Q: What does LDA give for tetragonal CsK2InBr4 (I4/mmm, no. 139) (remark: doubtful: it includes the strain energy of another functional's geometry)?
A: The K3InBr4–Cs3InBr4 mixing energy (I4/mmm endmembers as reference) is 20.46 meV atom⁻¹.

Q: What does HSE06 give for Cs2KInBr4 (I4/mmm) (remark: doubtful: the cell and its end members may not have kept one structure)?
A: The K3InBr4–Cs3InBr4 mixing energy (I4/mmm endmembers as reference) is 22.60 meV atom⁻¹.